Computed values

Compound & Symmetry & Case & Functional & Remark & Result \\
\hline
antipolar o-Hf0.5Zr0.5O2 (Pbca) doped with 12.5 cat.% V and with N on 6.25% of the anion sites & - & σ = 0, single SQS configuration, Hf14Zr14V4O60N4 & LDA & not checked against measurements & total energy difference with respect to the polar Pca2_1 polymorph 4.1 meV per formula unit \\
(101)-oriented α-cristobalite SiO2 with a single-silanol surface concentration of 4.9 × 10¹⁴ cm⁻² & - & O atom (in C9H17N2O3Zr; bonded to H and O; accepting an H bond from O, donating an H bond to O) of the adsorbed product of the step O-Zr(C5H5)(NMe2)2* + O3 → O-Zr(C5H5)(NMe2)(NMeCH2-OOOH)* (earlier: ZrCp(NMe2)3 binds at O-H and loses NMe2 as HNMe2), coverage = 0.61/nm2 & PBEsol ΔSCF on r²SCAN+rVV10 geometries & not checked against measurements; the product may have lower forms; less sure, as electrons probably drifted into a level that the hole pulls down & O 1s binding energy shift relative to O bonded to O in gas-phase O3 -2.67 eV \\
atomic H adsorbate on the Rh(111) slab & - & 1.8 H atoms per nm², energetically preferred site & BEEF-vdW on rescaled rev-vdW-DF2 geometries & the same calculation in rev-vdW-DF2 missed its lab check on pure metals & adsorption energy of H relative to ½ H2(g) (negative = exothermic) -0.32 eV \\
N on O's site in amorphous InGaZnO4 of low density (5.53 g/cm³) & - & at an O site originally bonded to Ga at 1.87 Å, In at 2.11 Å, In at 2.24 Å, In at 2.42 Å, Fermi level at the conduction band minimum, against ½N2 and ½O2 & DD-PBE0 & a learned potential made the glass; not checked against measurements, and a related check on crystals missed; one site in one model; includes a lasting rearrangement of the glass & energy required to form the defect in charge state +1 5.60 eV \\
Ag2 Ca1 Ge2 & I4/mmm, #139 & - & RPBE + Boltzmann transport & the same calculation in r2SCAN missed its lab check & phonon-limited electrical resistivity along a at 373 K 23.2 micro-ohm cm; phonon-limited electrical resistivity along c at 373 K 11.5 micro-ohm cm; ρ_ph,avg at 373 K (average over directions) 17.4 micro-ohm cm \\
amorphous mixed oxide of indium, gallium and zinc in the atomic proportions 3:1:1 & - & O atom (bonded to 2 In, 1 Ga and 1 Zn at 1.91 to 2.24 Å) (the higher in coupling of 2 such), defect-free, melt-quenched sample 1 & r²SCAN & such values missed their lab check; a learned potential made the glass & ¹⁷O quadrupolar coupling constant C_Q 2.91 MHz; EFG asymmetry parameter η 0.37 \\
the gas-phase reaction Ba(NEtMe)2 → BaH(NEtMe) + MeN=CHMe & - & - & transition-state theory on ωB97M(2)//PBE0-D3(BJ) & not checked against measurements; the saddle lies below the separated products & log10 k∞ (s⁻¹) at 200 °C 2.1; log10 k∞ (s⁻¹) at 300 °C 4.9; log10 k∞ (s⁻¹) at 400 °C 6.3 \\
RuCl(CO)3* → RuCl(CO)2* + CO* step on ruthenium/silicon-terminated CsCl-type RuSi(110) & - & - & optB88-vdW//rev-vdW-DF2 & the same calculation in rev-vdW-DF2 missed its lab check; the saddle has no imaginary mode on a rigid slab & E_a from the adsorbed reactant 0.22 eV \\